Formula; Symmetry; System; Theory; Result
ZrPtAl; P6̄2c; iridium substitutional on platinum (Ir(Pt)) (next to 6 Al and 3 Zr), 1 out of 12; r²SCAN+SOC; D(E) averaged from about 0.4 eV below to about 0.4 eV above E_F 0.480 states/eV per atom
W₂PtPd₃; -; (110) film, ca. 9 Å thick, in the ordered crystal's own setting, outermost Pd sites occupied by Ag; hybrid DFT (HSE06); work function 5.0 eV